First-principles data

monoclinic BaO6Br2 (C2/c, #15), (0 1 0) facet, 8.1 Å thin film by DFT (r2SCAN) => VBM depth below vacuum 7.38 eV
orthorhombic TaYN2O (Pmc2_1, #26), (1 1 0) facet, 12.5 Å thin film by HSEsol => VBM depth below vacuum 6.56 eV
trigonal TiLi2N2 (P-3m1, #164), (11-20) facet, 9.1 Å thin film by DFT-PBEsol => VBM depth below vacuum 3.71 eV
monoclinic AlSc6N7 (C2/m, #12), (1 0 0) facet, 9.8 Å thin film by HSEsol => VBM depth below vacuum 4.12 eV
rhombohedral Na5HCl4 (R-3m, #166), (11-20) facet, 3.9 Å thin film by hybrid DFT (HSE06) => VBM depth below vacuum 5.81 eV
AcLaS4 (Cm), (010) surface, 7.7 Å film by DFT (r2SCAN) => VBM depth below vacuum 4.52 eV
Tl2MnCl2Br4 (I4/mmm), (101) surface, 22.8 Å film by DFT (r2SCAN) => VBM depth below vacuum 6.76 eV
rhombohedral Sc2S3 (R-3c, #167), (10-10) facet, 3.7 Å thin film by HISS => VBM depth below vacuum 7.43 eV